Calculations on Ti₃N₄ in R3̄m, rhombohedral with DFT-r2SCAN yield a formation energy of -1.52 eV/atom. Calculations on Mg₂Al₂Te₂SeS₂ in P3̄m1, trigonal with r2SCAN+rVV10 yield a formation energy of -1.13 eV/atom. With DFT-r2SCAN, we obtain for Pt4AlSnGe2 in Cmc21 a formation energy of -0.63 eV/atom. With DFT-r2SCAN, we obtain for KNaRh₂Sn₅ in I4/mcm, tetragonal a formation energy of -0.32 eV/atom. Calculations on SrPoO3 in Pna21 with DFT-r2SCAN yield a formation energy of -1.98 eV/atom. With DFT-r2SCAN, we obtain for Hf₂Mo₃C₅ in P6₃/mmc, hexagonal a formation energy of -0.47 eV/atom. Calculations on Ca2LaYGa2O8 in P21/m with HSEsol yield a formation energy of -3.00 eV/atom. With r2SCAN+rVV10, we obtain for Ca₃MgSe₄ in Cmmm, orthorhombic a formation energy of -2.09 eV/atom. With r2SCAN+rVV10, we obtain for Cs₃VSe₄ in Pnma, orthorhombic a formation energy of -1.33 eV/atom. With DFT-PBEsol, we obtain for Li₂Co₂Ga₃ in I4/mmm, tetragonal a formation energy of -0.28 eV/atom. With DFT-r2SCAN, we obtain for La₁₅MoO₁₆Se₄S₈ in Pmm2, orthorhombic a formation energy of -2.99 eV/atom. Calculations on C54 TiGe₂ in Fddd, orthorhombic with BEEF-vdW yield a formation energy of -0.36 eV/atom.